Calculated properties

Within r²SCAN+rVV10, the band of the Si-Cl stretch of Cl bonded to Si (one mode per cell) at the reacting site before the step Cl* + H* → HCl(g) (with both atoms from the first of two neighbouring top atoms that aren't dimerised (SiH-Cl and GeH-H); each site atom also has an outer H) on otherwise H-covered Si(001)-2×1 (2.4 nm² cell) (remark: not checked against measurements) is found to have an I_IR per cell (E ⊥ surface) of 24 km/mol.

The band of the Si-O stretch of OH bonded to Si (mixed with the bend of OH bonded to Si; motion of the slab's own bonds; the higher in wavenumber of 2 such; one mode per cell) at the reacting site before the step O-SiMe3* + SiH2(NEt2)2 → O-SiH2(NEt2)* + SiMe3(NEt2) (earlier: SiMe3(NMe2) binds at O-H and loses NMe2 as HNMe2) on SiO2(101) (α-cristobalite, 4.9 single silanols/nm²) (cell area 1.6 nm²) was studied in DFT (PBEsol) (remark: not checked against measurements; rough, from few k-points), where its I_IR per cell (in-plane, x + y) equals 39 km/mol.